Simulation summary

Formula & Case & Method & Remark & log10 of the unblocked reaction probability per gas-surface encounter at 300 °C (no blocking by the layer) \\
\hline
the reaction Ir(CH2CHCHCH2)(Cp)* → Ir(Cp)* + CH2CHCHCH2* on Ir(111) precovered with 7.4 O per nm² & 1.61 nm² cell & harmonic transition-state theory on RPBE//rev-vdW-DF2 & DFT didn't follow the whole path; may be too fast, as any rise to the separated fragments isn't counted & -17.6 \\
MoOCl3* → MoOCl2* + Cl* on Mo(110) precovered with 8.0 Cl/nm² & in-plane cell area 1.12 nm² & harmonic transition-state theory on optB88-vdW//rev-vdW-DF2 & the same calculation in rev-vdW-DF2 missed its lab check on clean surfaces' barriers; the barrier may be too high, as the path starts above the reactants' lowest state; may be too fast, as any rise to the separated fragments isn't counted & -7.9 \\
reaction Ru(acac)3* → Ru(CH3C(O)CHC(CH2)O)(acac)2* + H* on Ru(0001) precovered with 5.0 CH3 per nm² & 1.59 nm² cell, acac: acetylacetonate & harmonic transition-state theory on RPBE//rev-vdW-DF2 & any barrier to entering the layer is left out; may be too fast, as any rise to the separated fragments isn't counted & -40.3 \\